Q: What does DFT-PBE give for a sheet of HfZrSnSe6?
A: The E_vac − E_CBM is 5.68 eV.